First-principles data

| Formula | Space group | Theory | Result |
|---|---|---|---|
| LaCu$_{3}$Al$_{2}$ | P6/mmm | vdW-DF-cx | cell volume per atom 17 Å^3/atom |
| SrAsP$_{2}$ | P$\bar{1}$ | evGW0@PBEsol | calculated band gap 1.1 eV |